Simulation summary

When Ru3Co2Ni (space group P-3m1) is calculated with revPBE, the average DOS within approximately ±0.2 eV of the Fermi level is 1.288 states/eV per atom, the near-E_F spin polarization is -5.69 % and the highest spin moment of any atom is 1.035 Bohr magnetons. When FeCo2 (space group P-6m2) is calculated with LDA (remark: doubtful), the average DOS within approximately ±0.2 eV of the Fermi level is 1.541 states/eV per atom, the near-E_F spin polarization is -5.76 % and the highest spin moment of any atom is 1.459 Bohr magnetons. We ran rSCAN on SnSi4CGe4 (space group R3m) (P = 3 GPa) and found that its average DOS within approximately ±0.2 eV of the Fermi level is 0.090 states/eV per atom. When ordered SnSSe0.5Te0.5 (space group P3m1) is calculated with SCAN, the average DOS within approximately ±0.2 eV of the Fermi level is 0.216 states/eV per atom.